crystal & symmetry & case & functional & remark & result \\
\hline
OsO₄ + Si₂H₆ → OsO₂(SiH₃O)₂ (addition, gas phase) & - & - & ωB97X-D3(BJ) & - & Hirshfeld atomic charge on osmium in reactant 1 0.97 e; Si–Si distance of the second reactant's reacting bond 2.33 Å; Mayer bond order of the reacting Si–Si bond in the second reactant 0.95; q(Si) (Hirshfeld, reacting atom of reactant 2) 0.2 e \\
gaseous Zr(OH)3 & - & name: trihydroxozirconium & ωB97M-V without VV10//ωB97X-D3(BJ) & not checked against measurements & static electronic polarizability (αxx + αyy + αzz)/3 9.52 Å3 \\
gas-phase dissociative ionization e⁻ + InMe3(thf) → InMe3 + THF⁺ + 2 e⁻ & - & thf: tetrahydrofuran & ωB97M-V//ωB97X-D3(BJ) & not checked against measurements & thermochemical onset at 0 K 9.83 eV \\
IGZO & P2/m, No. 10 & interstitial F atom (Fᵢ), with its cations ordered, net spin 1 μB at charge 0 and 0 μB at charge -1 & r²SCAN & this method missed its lab check & E(0/−1) - E_VBM 0.14 eV; E_CBM - E(0/−1) 1.65 eV \\
HF adsorbed on Si-terminated NiSi2(111) & - & - & rev-vdW-DF2 & - & d(F–H) in the adsorbate 0.95 Å \\
magnesium–bromine neutral-atom pair in isolation & - & lowest electronic state found, classical scattering by the repulsive part of the potential, by centre-of-mass energy & scalar-relativistic CCSD(T) & not checked against measurements & transport cross section at 100 eV 3.35 Å² \\
gaseous MgCpH & - & name: (cyclopentadienyl)hydridomagnesium & ωB97M-V//ωB97X-D3(BJ) & not checked against measurements & IP_vert 8.99 eV; ionization energy (adiabatic) 8.50 eV \\
organosilicate glass (SiCOH) with two methyl groups to three Si (modelled as Si27C18O45H54) & - & reaction Si-CH3 + H2O → Si-OH + CH4 of one molecule with one Si-CH3 bond, at one 1.84 Å bond picked as typical, with the attacked Si bonded to 3 O and 1 C, and the leaving C to 3 H and 1 Si at angles of 110°, 111° and 111° to the bond, before the molecule comes & r²SCAN+rVV10 & the glass is a bond-switching model & Bader charge on Si at the site of attack 3.15 e; Bader effective charge of the departing C atom -0.79 e \\
interstitial Cu in amorphous ZrB₂ & - & relaxed from the largest voids, mean over sites & r²SCAN & a learned potential made the glass & q_Bader(Cu) at the lowest-barrier saddle point -0.39 e; Bader volume of Cu at the saddle point of the lowest-barrier hop 14.0 Å3; on-site magnetic moment of copper at the saddle point of the lowest-activation-energy hop 0.0 Bohr magnetons; d_min(Cu–X), X = any atom, at the lowest-energy-barrier saddle point 1.97 Å \\
coherent epitaxial film of In₀.₅Ga₀.₅As on the (001) surface of InP & - & As atom (bonded to 1 Ga at 2.48 Å and 3 In at 2.62 to 2.63 Å; 0.8 Å into the In0.5Ga0.5As from the interface) in a stack & HSE06 ΔSCF & atoms' shifts narrowly missed their lab check; one small model of the interface; the alloy is an ordered stand-in & As 3d binding energy shift relative to the average inside the In₀.₅Ga₀.₅As layer -0.04 eV \\
H interstitial near the amorphous HfO₂/amorphous Al₂O₃ interface & - & 1.9 Å into the amorphous Al2O3 from interface 2, bonded to 1 O at charge +1, bonded to 2 Hf at charge -1 & HSE06 & one site in one model & total spin magnetization in charge state +1 0.00 Bohr magnetons; nearest-neighbour distance of the H atom (H–O), q = +1 0.965 Å; IAO charge on the hydrogen atom (q = +1) 0.40 e \\
amorphous Ga2O3 & - & H atom (neighbours Ga at 1.62 Å (which has 4 O), Ga at 2.13 Å (3 O); nearest O at 2.60 and 2.74 Å) at an O vacancy holding one H (charge 0; as H on metal; the missing O was bonded to 3 Ga; nearest metals Ga at 1.8 Å, Ga at 2.0 Å, Ga at 2.2 Å, Ga at 3.2 Å and Ga at 3.3 Å) & HSE06 on r²SCAN geometries & a learned potential made the glass; this form is never the stable one in HSE06 & s-channel spin population in the atom's projector augmented-wave sphere 0.008 electrons \\
substrate-free ZrO₂ film with a thickness of 6 cation layers, cut parallel to the (010) plane of the polar Pca21 crystal & - & polar axis c, with 1 × (O added as a peroxide) on each face per 27 Å² cell & r²SCAN+rVV10 & not checked against measurements & Δd_1,2/d_bulk (cation layers counted from the surface, average of both surfaces) 8.5 %; Δd_2,3/d_bulk (cation layers counted from the surface, average of both surfaces) -0.3 %; Δd_3,4/d_bulk (cation layers counted from the surface, average of both surfaces) 0.3 % \\
gas-phase reaction ZnH(SMe) → Zn + MeSH & - & - & ωB97M-V//PBE0-D3(BJ) & not checked against measurements; spin-contaminated & Δ‡H at 298 K (one step) 265.6 kJ mol⁻¹; one-step free-energy barrier, ΔG‡, at T = 298 K and p = 1 bar 265 kJ mol⁻¹; one-step free-energy barrier, ΔG‡, at T = 500 K and p = 1 bar 264 kJ mol⁻¹; one-step free-energy barrier, ΔG‡, at T = 700 K and p = 1 bar 264 kJ mol⁻¹ \\
α-quartz SiO2(0001) with 9.7 F per nm² & - & etch step (*O)2SiF2 + ClF3(g) → (*O)SiF3 + *OClF2 (ClF3 breaking the Si-O back bond), 1.44 nm² cell & ωB97M-V//r²SCAN+rVV10 & not checked against measurements & adsorption energy of the unreacted molecule (negative = exothermic) -0.27 eV \\
AlCl3* → AlCl2* + Cl* on Mo(321) & - & - & optB88-vdW//rev-vdW-DF2 & the same calculation in rev-vdW-DF2 missed its lab check; it probably has a faster way to split & activation energy (Ea) relative to the adsorbed reactant state 0.15 eV; apparent activation energy relative to the gas-phase reactant -3.29 eV \\